Calculated properties

[PET-OMat-S (machine-learned potential)] Zn2GeSiN4 (I-42m, No. 121): bulk modulus = 179 GPa
[GGA-PBEsol] AcLu3O6 (Cm): bulk modulus = 143 GPa